| Compound | Symmetry | System | Functional | Remark | Result |
|---|---|---|---|---|---|
| Mg3Pt3Al2 | Immm, orthorhombic | - | r2SCAN | - | energy of formation -0.83 eV/atom |
| InGaS3 | P61, hexagonal | -1.5% uniaxial strain parallel to [0001] | HSE06 | - | volume 24.0 Å³/atom |
| TiMnFe2Ir2Al2 | Fmm2, orthorhombic | - | PBEsol | - | energy of formation -0.57 eV/atom |
| Fe3Cu5 | P2/m, monoclinic | at a pressure of 16 GPa | HSE06 | - | calculated band gap 0.00 eV |
| MgCd2SSe2 | P3m1 | - | PBEsol | - | energy of formation -0.76 eV/atom |
| Cu4As6N12O | I-43m, cubic | at a pressure of 12 GPa | PBEsol | - | density of states within about 0.4 eV of the Fermi level 0.499 states/eV per atom; spin polarisation near the Fermi level -3.03 %; largest spin moment on one atom 0.058 μB |
| Au2AlInO4 | R-3m, rhombohedral | - | rev-vdW-DF2 | doubtful: it includes the strain energy of another functional's geometry | energy of formation -1.50 eV/atom |
| SbGaO2Se | P4mm, tetragonal | - | MACE-MPA-0 (machine-learned potential) | without LO-TO splitting | top optical phonon 434 cm-1 |
| Sr2UCu2S5 | C2/m, monoclinic | +3% uniaxial strain parallel to [001] | HISS | - | largest spin moment on one atom 1.882 μB |
| Ba2MnO3 | P-3m1, trigonal | at a pressure of 8 GPa | r2SCAN | - | largest spin moment on one atom 4.508 μB |
| Cd3InTa2Pd18 | I4mm, tetragonal | - | SOGGA11 | - | density of states within about 0.4 eV of the Fermi level 0.662 states/eV per atom |
| Mn5CoNi | R3m, rhombohedral | -2% biaxial strain parallel to (0001) | HSE06 | - | volume 9.9 Å³/atom |
| CdSe2 | Fm-3m, cubic | - | r2SCAN | - | density 6.049 g/cm³; mean distance to the nearest neighbour 2.889 Å; lattice constant a 6.671 Å; mean distance from the Cd site to its 8 nearest neighbours 2.889 Å |
| Li2MoTe4 | I-42m | at 2 GPa | LDA | - | calculated band gap 0.00 eV |
| Hf4Mn | I4/m, tetragonal | - | HISS | - | density of states within about 0.2 eV of the Fermi level 0.689 states/eV per atom |
| Pd2SnSb | Amm2, orthorhombic | - | HSE06 | doubtful: it includes the strain energy of another functional's geometry | energy of formation -0.54 eV/atom |
| Li2HgSiS2Se2 | Fmm2, orthorhombic | - | LDA | - | energy of formation -0.84 eV/atom |
| Cr4CoRh | F-43m, cubic | - | PBEsol | - | energy of formation 0.12 eV/atom |
| hexagonal InGaO3 | P63/mmc | +0.75% shear strain between [1-100] and [0001] | HSE06 | - | mean distance to the nearest neighbour 1.989 Å; shortest distance from O to its first shell of neighbours 1.917 Å; longest distance from O to its first shell of neighbours 2.191 Å |
| ordered MgSe0.125Te0.875 | Pmm2, orthorhombic | +1.5% uniaxial strain parallel to [010] | SCAN | - | mean electron mass 0.22 m_e |
| Sr2CoN2O8 | C2/m, monoclinic | at a pressure of 4 GPa | LDA+U | - | net moment 0.23 μB/atom |
| Ni2W2S3Se5 | P3m1, trigonal | - | rev-vdW-DF2 | - | energy of formation -0.37 eV/atom |
| SiGe3N4O2 | P1, triclinic | biaxially strained by +4.5% in the (001) plane, cell otherwise fixed | G0W0+BSE | - | refractive index at 589 nm with excitons 1.930 |
| Cs2VI5Br | I4mm, tetragonal | - | PBEsol | doubtful: it relaxed to a cell whose proportions differ from the given one's by over 8% | energy of formation -1.18 eV/atom |
| CuAl3As2Te2 | P-4m2 | - | LDA | - | hole mass (harmonic mean over directions) 0.262 m_e |
| ordered HfSe1.75Te0.25 | P3m1, trigonal | -1.5% biaxial strain parallel to (0001) | rVV10 | - | volume 25.9 Å³/atom |
| Ca4Cu8GaGeAs6 | I-42m | - | r2SCAN | - | volume 17.4 Å³/atom |
| C12H6N2O2S | P21/c, monoclinic | at a pressure of 2 GPa | LDA | - | calculated band gap 1.83 eV |
| Ba2Au4InSi3 | P-4m2, tetragonal | - | LAK | - | density of states within about 0.2 eV of the Fermi level 0.438 states/eV per atom |
| SrGe2P2 | R-3m | -0.75% uniaxial strain along [0001] | rev-vdW-DF2 | - | calculated band gap 0.00 eV |
| Pt2Ag | Cmcm, orthorhombic | - | r2SCAN | - | density of states within about 0.4 eV of the Fermi level 0.940 states/eV per atom |
| SrMoAsO2 | P4/mmm, tetragonal | - | PET-OMAD-S (machine-learned potential) | - | shear modulus (Hill average) 69.11 GPa; Young's modulus (Hill average) 178.0 GPa; elastic constant C11 281.2 GPa; elastic constant C12 143.2 GPa; elastic constant C13 45.22 GPa; elastic constant C33 248.9 GPa |